1. rhombohedral GeTe, B interstitial: r2SCAN+rVV10 (remark: this charge state isn't settled) distance from the B atom to its nearest neighbour, Ge (charge +3) 2.07 Å, distance from the B atom to its nearest neighbour, Te (charge 0) 2.12 Å, distance from the B atom to its nearest neighbour, Ge (charge -2) 2.11 Å, distance from the B atom to its nearest neighbour, Ge (charge -3) 2.08 Å
2. a-SiO2 with 4.1 surface OH sites per nm², band of the N-C stretch of CH3 bonded to N (mixed with the C-C stretch of CH3 bonded to C; the 3rd highest in wavenumber of 3 such; 2 modes per cell) at the reacting site after the step O-H* + Hf(NEtMe)4 → O-Hf(NEtMe)3* + HNEtMe, 1.5 nm² supercell: r2SCAN+rVV10 (remark: such values missed their lab check in r2SCAN+rVV10; one small patch, and a learned potential made the glass; the product may have lower forms) harmonic wavenumber (intensity-weighted mean) 1009 cm-1
3. 2H-WS2 (P63/mmc), P substituting for S, optimal growth conditions for doping, P at -0.39 eV and S at -1.13 eV on a chemical-potential scale where the pure elements are 0: r2SCAN+rVV10 with HSE06 band edges + a hydrogenic model with r2SCAN's band mass (remark: not checked against measurements) formation energy with Fermi level at valence band top (charge 0) 1.19 eV
4. gaseous SbOF2⁺, triplet, cation of: difluorooxoantimony: ωB97M-V//ωB97X-D3(BJ) (remark: a ground state's spin is unsure) electronic energy of the singlet relative to the triplet 0.13 eV
5. gas-phase dissociative electron attachment e⁻ + AlHMe2 → AlHMe⁻ + CH3: PBE0-D3(BJ)//ωB97X-D3(BJ) (remark: not checked against measurements) thermochemical threshold energy at 0 K 2.55 eV
6. reaction NH* + O* → OH* + N* on Ni/Si-terminated NiSi(010) (axes b < a < c): harmonic transition-state theory on optB88-vdW//rev-vdW-DF2 (remark: the same calculation in rev-vdW-DF2 missed its lab check on barriers) log10 of the forward rate constant in s⁻¹ (200 °C, per site at unit coverages) -3.1, log10 of the forward rate constant in s⁻¹ (300 °C, per site at unit coverages) -0.3, log10 of the forward rate constant in s⁻¹ (400 °C, per site at unit coverages) 1.7, log10 of the backward rate constant in s⁻¹ (300 °C, per site at unit coverages) 4.9
7. cluster of 5 Ni atoms on TiN(111) where the next N layer is replaced in full by O, putative global minimum, unreacted with the surface: RPBE (remark: the same calculation in r2SCAN+rVV10 missed its lab check; rests on an intact structure that is metastable against reacting with the surface; an idealized termination) energy to split into adsorbed clusters of 3 and 2 atoms 2.28 eV
8. gas-phase reaction AlH2(MeCp) → AlH3 + cyclo[C(CH2)CHCHCHCH]: transition-state theory on ωB97M-V//PBE0-D3(BJ) with Lindemann falloff (remark: this method missed its lab check on main-group rates; the saddle lies below the separated products; a bond opens before this saddle, over an unknown barrier) log10 of an upper bound on the rate constant in s⁻¹ (300 °C, in 100 Pa of N2) -5.4
9. a-InGaZnO (In:Ga:Zn = 4:1:1), In atom (bonded to 6 O; 3.41 Å from the defect) at interstitial H (charge -1; as H on metal; nearest metals Zn at 1.7 Å, In at 2.3 Å, In at 2.4 Å, In at 2.5 Å and In at 3.0 Å): r²SCAN (remark: such values missed their lab check, which had only other elements; a learned potential made the glass; usually not the lowest form at this charge; includes a lasting rearrangement of the glass) quadrupole coupling C_Q of ¹¹⁵In 220 MHz, field-gradient asymmetry η 0.46
10. F- and NH-containing amorphous Si3N4 after atomic rearrangement, one impact of a neutral 25 eV Ar atom, incident along the normal, aimed at a point 0.1 Å from the middle of the widest gap between the top atoms, on a line that passes 0.24 Å from H 1.7 Å below the top and 0.37 Å from N 2.5 Å below the top, slab at 0 K, depths below the host's highest atom, negative above it: r2SCAN molecular dynamics (remark: the total energy wasn't well conserved; one trajectory, not a mean; a learned potential made the glass) kinetic energy of the slab (at 41.4 fs) 7.88 eV, kinetic energy of the slab (at 57.8 fs) 5.57 eV, kinetic energy of the slab (at 97.6 fs) 9.88 eV, kinetic energy of the slab (at 144.1 fs) 8.19 eV, kinetic energy of the slab (at 184.5 fs) 8.28 eV, kinetic energy of the slab (at 224 fs) 6.92 eV
11. third intermediate in the aqueous cleavage of the Si-N bond of Si(NH2)F2-NHSiH3 (a cluster model of silicon nitride) by HF, 3 further explicit waters, etchant at 1 mol/L, associative path; at this point: adduct: ωB97M-V/SMD//B3LYP-D4 Si-N Wiberg bond order (bond to the leaving group) 0.46, intrinsic atomic orbital charge on the central Si 1.92 e, intrinsic atomic orbital charge on the leaving N -0.94 e, Si-O Wiberg bond order (new bond) 0.58
12. dissociation of adsorbed cyclo[CCHCHCHCHCH] into cyclo[CCCHCHCHCH]* and H* on Rh(111): rev-vdW-DF2 (remark: this method missed its lab check) activation barrier from the adsorbed reactant 1.03 eV